Simulation summary

DFT-HSE06 predicts that a platinum interstitial (Pt(i)) in alpha-Al2O3 (charge +1, spin 1/2, about C1 symmetry, nucleus: O with 4 Al at 1.91 to 2.06 Å and 1 Pt at 2.23 Å, 2.23 Å from the atom with the most spin) has a principal ¹⁷O hyperfine value (smallest in size) of -51.2 MHz, a principal ¹⁷O hyperfine value (middle in size) of -51.2 MHz, a principal ¹⁷O hyperfine value (largest in size) of -93.4 MHz and a core-polarization part of the isotropic ¹⁷O hyperfine coupling of 10.8 MHz.
DFT-HSE06 predicts that lanthanum at the hafnium position next to a vacancy on the oxygen sublattice (La(Hf)–V(O)) in polar orthorhombic HfO2 (Pca21, no. 29) (charge 0, spin 1/2, on the O site with 3 Hf at a mean 2.10 Å, about C1 symmetry, nucleus: O with 4 Hf at 2.09 to 2.32 Å, 2.2 Å from the atom with the most spin) (remark: the electron may be partly the host's own) has a principal ¹⁷O hyperfine value (smallest in size) of -13.1 MHz, a principal ¹⁷O hyperfine value (middle in size) of -13.2 MHz, a principal ¹⁷O hyperfine value (largest in size) of -29.6 MHz and a core-polarization part of the isotropic ¹⁷O hyperfine coupling of 3.67 MHz.
DFT-HSE06 predicts that sulfur at the oxygen position (S(O)) in m-ZrO2 (charge -1, spin 1/2, on the O site with 3 Zr at a mean 2.09 Å, about C1 symmetry, nucleus: O with 4 Zr at 2.14 to 2.23 Å, 2.17 Å from the atom with the most spin) has a principal ¹⁷O hyperfine value (smallest in size) of -3.19 MHz, a principal ¹⁷O hyperfine value (middle in size) of 3.67 MHz, a principal ¹⁷O hyperfine value (largest in size) of 5.09 MHz and a core-polarization part of the isotropic ¹⁷O hyperfine coupling of 0.35 MHz.
DFT-HSE06 predicts that sulfur at the oxygen position (S(O)) in MgO (charge +1, spin 1/2, about D2h symmetry, nucleus: O with 6 Mg at 2.10 to 2.14 Å, 3.0 Å from the atom with the most spin, mean of 8 alike) has a principal ¹⁷O hyperfine value (smallest in size) of 1.78 MHz, a principal ¹⁷O hyperfine value (middle in size) of 1.81 MHz, a principal ¹⁷O hyperfine value (largest in size) of -8.41 MHz and a core-polarization part of the isotropic ¹⁷O hyperfine coupling of 2.69 MHz.